Calculated properties

Calculations on triclinic KSbIF3 (P-1) with r²SCAN yield a ⟨q_Bader⟩(K) of 0.90 e, a ⟨q_Bader⟩(Sb) of 2.01 e, a ⟨q_Bader⟩(I) of -0.60 e and a ⟨q_Bader⟩(F) of -0.77 e.
With r2SCAN+U, we obtain for orthorhombic CaPu2F11 (Ibam) a ⟨q_Bader⟩(Ca) of 1.74 e, a ⟨q_Bader⟩(Pu) of 2.92 e and a ⟨q_Bader⟩(F) of -0.69 e.
Calculations on orthorhombic CaPtAu (Imma) with r²SCAN yield a ⟨q_Bader⟩(Ca) of 1.42 e, a ⟨q_Bader⟩(Pt) of -0.82 e and a ⟨q_Bader⟩(Au) of -0.60 e.
Calculations on monoclinic Mg2Al3Si2 (C2/m) with r²SCAN yield a ⟨q_Bader⟩(Mg) of 1.58 e, a ⟨q_Bader⟩(Al) of 0.43 e and a ⟨q_Bader⟩(Si) of -2.24 e.